When Zn2HfO4 (space group P4122) is calculated with r2SCAN, the crystal density is 7.56 g/cm3, the energy above the convex hull of competing phases is 77 meV/atom and the atomisation energy per atom is 5.44 eV per atom. When VSi15(CN2)8N16 (space group P1, triclinic) is calculated with r2SCAN (remark: the magnetic order is undecided), the magnetic moment is 0.02 Bohr magnetons per atom. When Cu8CdBe15Ga8Te32 (space group P-4) is calculated with HSEsol, the mean atomic volume is 24.6 Å^3/atom. We ran r2SCAN on Ho5SiS4 (space group I4/m, tetragonal) and found that its enthalpy of formation is -2.05 eV per atom. In experiments on Na2CrO4 (Cmcm), the formation enthalpy is -1.9756 eV/atom (orthorhombic, 298 K). We ran r²SCAN+U on Na2CrO4 (space group Cmcm, orthorhombic) and found that its enthalpy of formation is -2.00 eV per atom. When Ba12Sr4Ti15GeO48 (space group Cm, monoclinic) is calculated with r²SCANh, the mean atomic volume is 12.6 Å^3/atom. We ran r2SCAN on the (100) surface of LuPt8 (space group I4/mmm) and found that its surface formation energy is 1.91 J m-2. We ran the study of a defect (r²SCAN, against HSE06's band edges, with one trapped carrier's self-interaction removed) on Cu on Al's site in In2AlP3 (space group I-4m2) and found that its E_f(defect) at EF = (EV + EC)/2 for the most favorable chemical potentials is 1.07 eV and its defect formation energy E_f (most stable site, EF at mid-gap, growth conditions favoring the defect) is 1.07 eV. We ran r2SCAN on the (010) surface of mullite-type Bi2Ga4O9 and found that its VBM depth below vacuum is 5.93 eV. When Fe7Co24Sb (space group Pm-3m, cubic) is calculated with r2SCAN, the compression modulus is 197 GPa. We ran r²SCAN+rVV10 on a neutral Cd-site vacancy in CdZnSe2 (space group P-4m2, tetragonal) and found that its vacancy-induced change in total magnetic moment is 0.00 Bohr magnetons. When the (201) surface of Hf2O (space group Pnnm) is calculated with r2SCAN, the work function Φ is 3.10 eV. We ran r²SCAN+rVV10 on Y3P2Se (space group P-3m1, trigonal) and found that its theoretical energy band gap is 0.00 eV. When the (001) surface of ZrMoN (space group P4/nmm, tetragonal) is calculated with RPBE, the energy of hydrogen adsorption with the revised Perdew–Burke–Ernzerhof (RPBE) functional is 0.60 eV. We ran the study of a defect (r²SCAN, against HSE06's band edges) on interstitial Si in GeSiO4 (space group P3121) and found that its E_f(defect) at EF = (EV + EC)/2 for the most favorable chemical potentials is 4.07 eV and its interstitial formation energy at mid-gap (elemental reference) is 0.46 eV. We ran r2SCAN on TiRh18Zn10B8 (space group P4/mbm, tetragonal) and found that its crystal density is 9.74 g/cm3, its energy above the convex hull of competing phases is 38 meV/atom, its atomisation energy per atom is 5.00 eV per atom and its Fermi-level density of states is 0.23 per eV per atom. When ScZn15Ge16P32 (space group I-4, tetragonal) is calculated with r2SCAN, the mean atomic volume is 20.1 Å^3/atom. We ran r2SCAN on the (118) surface of Ca2ScPt7As3 (space group I-4m2, tetragonal) and found that its surface formation energy is 1.19 J m-2. We ran r²SCAN+rVV10 on NaSn2Te3 (space group Pnma, orthorhombic) and found that its G is 13 GPa and its Young's modulus is 33 GPa. We ran r2SCAN on ScMg2Pt (space group Fm-3m, cubic) and found that its compression modulus is 92 GPa. We ran r2SCAN on Ba3Ga2O6 (space group I4/mmm, tetragonal) and found that its theoretical minimum direct band gap is 1.96 eV. We ran r2SCAN on the (100) surface of half-Heusler YPdBi (space group F-43m) and found that its surface formation energy is 1.03 J m-2. We ran LDA on Pt5Ge (space group C2/m, monoclinic) and found that its G is 60 GPa and its Young's modulus is 168 GPa. We ran r2SCAN on the (100) surface of Cu3O2(BO3) (space group P2_1/c, monoclinic) and found that its VBM depth below vacuum is 6.20 eV. We ran LDA on Y4Si3 (space group I-43d) and found that its magnetic moment is 0.00 Bohr magnetons per atom. We ran band alignment in G0W0 (on r²SCAN's bands) on the (100) surface of Na2Mo3Te3O16 (space group C2, monoclinic) (atoms: as cut, against: water) and found that its G0W0 ionization potential is 8.53 eV, its electron affinity χ at the G_0W_0 level is 4.31 eV, its G0W0 driving force for photocatalytic hydrogen evolution at pH 7 is -0.28 eV, its G0W0 driving force for oxygen evolution at pH 7 is 3.28 eV and its G0W0 limiting driving force for water splitting at pH 7 is -0.28 eV. We ran r2SCAN on Sr2TcO4 (space group I4/mmm, tetragonal) and found that its particle elongation (Gibbs–Wulff construction) is 1, its flatness of the Wulff polyhedron is 1.34, its percentage of total facet area from the dominant form in the equilibrium morphology is 43 %, its mean specific surface energy of the Wulff polyhedron is 1.05 J m-2 and its formation energy of a 5 nm nanoparticle is -2.491 eV per atom. When La4NiSi5O18 (space group Pm, monoclinic) is calculated with r2SCAN, the magnetic moment is 0.07 Bohr magnetons per atom. When the (100) surface of sulvanite Cu3NbS4 is calculated with HSE06, as a correction to r²SCAN+rVV10, the HSE06 depth of the valence band maximum below the vacuum level is 5.29 eV and the electron affinity χ of the lowest-energy surface calculated with HSE06 is 2.65 eV. When Ra3SnO4 (space group Pmn21) is calculated with r2SCAN, the magnetic moment is 0.00 Bohr magnetons per atom. We ran a learned potential, on slabs that it relaxed and DFT didn't on Hf2NbSi2 (space group P4/mbm) and found that its Wulff-averaged surface energy from slabs optimized by a machine learning interatomic potential without DFT relaxation is 2.57 J m-2, its relative area of the predominant {hkl} family on the equilibrium crystal shape (ECS), from MLIP-optimized slabs without DFT reoptimization is 38.1 %, its Wulff shape flatness (MLIP-relaxed slabs, no DFT relaxation) is 1.02, its equilibrium crystal shape (ECS) elongation from MLFF-relaxed slabs without DFT relaxation is 1 and its sphericity of the equilibrium crystal shape from slabs relaxed with a machine-learning potential rather than DFT is 0.97. When Sr3GdRhO6 (space group R-3c, rhombohedral) is calculated with HSE06, the theoretical minimum direct band gap is 4.03 eV and the theoretical electronic band gap Eg with SOC included is 3.90 eV.